First-principles data

Cu₂InAl₃ intermetallic [Fmm2, #42], (1 1 0) surface, 8.6 Å film | rVV10 (remark: doubtful: it includes the strain energy of another functional's geometry) | surface energy 0.90 J/m^2
bcc iron, (0 0 1) surface, 4.2 Å film | PBEsol (remark: doubtful: it includes the strain energy of another functional's geometry) | surface energy 2.92 J/m^2; vs measured: Fe (δ, Im-3m): mean surface energy = 1.91 J/m² (at melting point, in argon, zero creep)
TiMg [Pm-3m], (110) surface, 11.8 Å film | PW91 (remark: doubtful: it includes the strain energy of another functional's geometry) | surface energy 1.27 J/m^2
orthorhombic copper germanium selenide [Imm2, #44], (1 0 0) surface, 4.0 Å film | PBEsol | surface energy 0.35 J/m^2
tantalum pentoxide (Ta₂O₅) [Pmmn, #59], (0 1 0) surface, 13.1 Å film | PBE | surface energy 0.60 J/m^2
molybdenum (Mo), (0 0 1) surface, 7.8 Å film | LDA (remark: doubtful: it includes the strain energy of another functional's geometry) | surface energy 3.76 J/m^2; vs measured: Mo (Im-3m): mean surface energy = 2.6 J/m²
AgCuNiSn [Pmn21], (100) surface, 4.5 Å film | MACE-MPA-0 (machine-learned potential) | surface energy 0.78 J/m^2
sodium bismuth oxide NaBiO₂ [P2₁/m, #11], (0 0 1) surface, 6.5 Å film | r²SCAN (remark: doubtful: the cells may differ in a second way, such as a distortion that only some of them made, so their differences needn't come from the stated change) | surface energy -0.21 J/m^2
rhombohedral BiAlO3 [R3c], (11-20) surface, 10.7 Å film | MACE-MPA-0 (machine-learned potential) | surface energy 0.76 J/m^2
MoAlSi [P3212], (0001) surface, 4.4 Å film | r²SCAN (remark: doubtful: it includes the strain energy of another functional's geometry) | surface energy 2.02 J/m^2
Pd₃Zn intermetallic [P6₃/mmc, #194], (0001) surface, 6.8 Å film | PET-OMAD-S (machine-learned potential) | surface energy 1.46 J/m^2
In₃P₂As [P3m1, #156], (11-20) surface, 8.3 Å film | r²SCAN (remark: doubtful: it includes the strain energy of another functional's geometry) | surface energy 0.64 J/m^2
Hf5NbN6 [C2/m], (100) surface, 4.7 Å film | PBEsol | surface energy 3.02 J/m^2
H-lanthanum borate, (0 1 0) surface, 7.7 Å film | CHGNet 0.3.0 (machine-learned potential) | surface energy 0.80 J/m^2
lithium cobalt arsenide LiCoAs [P4/nmm, #129], (1 0 0) surface, 9.4 Å film | r2SCAN+rVV10 (remark: doubtful: it includes the strain energy of another functional's geometry) | surface energy 1.37 J/m^2
cobalt nickel silicide CoNiSi₂ [Pmc2₁, #26], (0 1 0) surface, 11.5 Å film | MACE-MPA-0 (machine-learned potential) | surface energy 2.96 J/m^2